We ran r2SCAN+rVV10 on HfMoCo2Si2 (space group Pmn2_1) and found that its calculated density is 9.47 g/cm³, its signed distance to the hull of all other phases (positive above) is -9 meV/atom, its E_coh per atom is 6.03 eV per atom and its DOS at the Fermi level is 0.40 per eV per atom.
When Zn2Be8Se7S3 (space group P1) is calculated with r2SCAN+rVV10, the calculated density is 4.12 g/cm³, the signed distance to the hull of all other phases (positive above) is 33 meV/atom and the E_coh per atom is 4.11 eV per atom.
We ran r2SCAN+rVV10 on Li2Mg2Hg3Al2S9 (space group P1) and found that its calculated density is 4.21 g/cm³ and its E_coh per atom is 3.53 eV per atom.
When RbBiO3 (space group R-3) is calculated with r²SCAN, the calculated density is 6.19 g/cm³, the signed distance to the hull of all other phases (positive above) is -56 meV/atom and the E_coh per atom is 3.57 eV per atom.
When AgMg6GaSe8 (space group F-43m) is calculated with r²SCAN, the calculated density is 3.78 g/cm³, the signed distance to the hull of all other phases (positive above) is 59 meV/atom and the E_coh per atom is 3.44 eV per atom.
When Be15NiSe16 (space group C2/m) is calculated with r2SCANh, the calculated density is 4.59 g/cm³ and the signed distance to the hull of all other phases (positive above) is 496 meV/atom.
When Ac2GaN3 (space group Cmcm) is calculated with r2SCAN+rVV10, the calculated density is 9.49 g/cm³, the signed distance to the hull of all other phases (positive above) is 342 meV/atom and the E_coh per atom is 5.06 eV per atom.
When Hf3TaIn2B6 (space group P3m1) is calculated with r²SCAN, the calculated density is 10.82 g/cm³, the E_coh per atom is 6.51 eV per atom and the DOS at the Fermi level is 0.302 per eV per atom.
We ran r²SCAN on TiSi2O6 (space group C2) and found that its calculated density is 2.58 g/cm³, its signed distance to the hull of all other phases (positive above) is 53 meV/atom and its E_coh per atom is 6.52 eV per atom.
We ran r2SCAN+rVV10 on Si2OCl6 (space group P2_1/c) and found that its calculated density is 1.99 g/cm³, its signed distance to the hull of all other phases (positive above) is 16 meV/atom and its E_coh per atom is 4.01 eV per atom.
When Hf3BeSi2Te (space group Cmcm) is calculated with r2SCAN+rVV10, the calculated density is 9.48 g/cm³, the E_coh per atom is 5.98 eV per atom and the DOS at the Fermi level is 0.206 per eV per atom.
When rhombohedral perovskite LaCuO3 is calculated with r2SCAN+U, the calculated density is 7.21 g/cm³ and the signed distance to the hull of all other phases (positive above) is 14 meV/atom.
We ran r²SCAN on V2WSi (space group P42/mmc) and found that its calculated density is 9.63 g/cm³, its signed distance to the hull of all other phases (positive above) is 28 meV/atom, its E_coh per atom is 5.91 eV per atom and its DOS at the Fermi level is 0.43 per eV per atom.
We ran r²SCAN on HfGe2 (space group Cmcm) and found that its calculated density is 10.08 g/cm³, its signed distance to the hull of all other phases (positive above) is -22 meV/atom, its E_coh per atom is 5.21 eV per atom and its DOS at the Fermi level is 0.26 per eV per atom.
We ran PBEsol on KLaTh2Te4 (space group R-3m) and found that its calculated density is 7.19 g/cm³, its signed distance to the hull of all other phases (positive above) is 56 meV/atom and its DOS at the Fermi level is 0.59 per eV per atom.
When AgAlTe2 (space group I-42d) is calculated with r2SCAN+rVV10, the calculated density is 5.35 g/cm³, the signed distance to the hull of all other phases (positive above) is -35 meV/atom and the E_coh per atom is 3.36 eV per atom.
We ran r2SCAN+rVV10 on MgIn9 (space group P2/m) and found that its calculated density is 6.93 g/cm³, its E_coh per atom is 2.60 eV per atom and its DOS at the Fermi level is 0.409 per eV per atom.
When Ca2HoTaO6 (space group P2_1/c) is calculated with HSE06, the calculated density is 6.67 g/cm³ and the signed distance to the hull of all other phases (positive above) is 1 meV/atom.
When SrZnSn2O6 (space group P4_2/nmc) is calculated with r2SCAN+rVV10, the calculated density is 6.71 g/cm³, the signed distance to the hull of all other phases (positive above) is 36 meV/atom and the E_coh per atom is 4.90 eV per atom.
We ran r²SCAN on K5NaLiAl3Ge2O12 (space group P1) and found that its calculated density is 3.11 g/cm³ and its E_coh per atom is 4.85 eV per atom.
When Li2Mg30Zn8O39 (space group Cmmm) is calculated with r²SCAN, the calculated density is 4.19 g/cm³, the signed distance to the hull of all other phases (positive above) is 39 meV/atom and the E_coh per atom is 4.87 eV per atom.
When Rb4Hf5O12 (space group R-3) is calculated with r2SCAN+rVV10, the calculated density is 7.06 g/cm³ and the E_coh per atom is 6.58 eV per atom.
We ran r²SCAN on Sc4SnS3 (space group Pnnm) and found that its calculated density is 4.14 g/cm³, its signed distance to the hull of all other phases (positive above) is 136 meV/atom, its E_coh per atom is 5.18 eV per atom and its DOS at the Fermi level is 0.47 per eV per atom.
When PbSnTa2S4 (space group R3m) is calculated with r2SCAN+rVV10, the calculated density is 7.91 g/cm³, the signed distance to the hull of all other phases (positive above) is 78 meV/atom, the E_coh per atom is 5.37 eV per atom and the DOS at the Fermi level is 0.47 per eV per atom.
When NbCoNi14Cu14H16 (space group P4) is calculated with r²SCAN, the calculated density is 8.43 g/cm³, the signed distance to the hull of all other phases (positive above) is 43 meV/atom, the E_coh per atom is 3.65 eV per atom and the DOS at the Fermi level is 0.34 per eV per atom.
When Ba2SrWO6 (space group C2/m) is calculated with r²SCAN, the calculated density is 6.73 g/cm³, the signed distance to the hull of all other phases (positive above) is -37 meV/atom and the E_coh per atom is 6.07 eV per atom.
When RhIr4 (space group I4/m) is calculated with r²SCAN, the calculated density is 20.54 g/cm³, the signed distance to the hull of all other phases (positive above) is 2 meV/atom, the E_coh per atom is 6.80 eV per atom and the DOS at the Fermi level is 0.99 per eV per atom.
When Ir4Ga3Ge4 (space group R-3m) is calculated with r²SCAN, the calculated density is 11.55 g/cm³, the signed distance to the hull of all other phases (positive above) is 109 meV/atom, the E_coh per atom is 5.06 eV per atom and the DOS at the Fermi level is 0.45 per eV per atom.
We ran r²SCAN on Zr2IrAu3 (space group Amm2) and found that its calculated density is 14.64 g/cm³, its E_coh per atom is 5.50 eV per atom and its DOS at the Fermi level is 0.315 per eV per atom.
When Na2LiBiO4 (space group P2/c) is calculated with r2SCAN+rVV10, the calculated density is 5.67 g/cm³, the signed distance to the hull of all other phases (positive above) is 5 meV/atom and the E_coh per atom is 3.85 eV per atom.
When Zr3Ni2Si3 (space group Cmcm) is calculated with r²SCAN, the calculated density is 6.34 g/cm³, the signed distance to the hull of all other phases (positive above) is 0 meV/atom, the E_coh per atom is 6.00 eV per atom and the DOS at the Fermi level is 0.43 per eV per atom.
When Ca4PBr5 (space group P21/m) is calculated with r2SCAN+rVV10, the calculated density is 3.24 g/cm³, the signed distance to the hull of all other phases (positive above) is 37 meV/atom and the E_coh per atom is 4.07 eV per atom.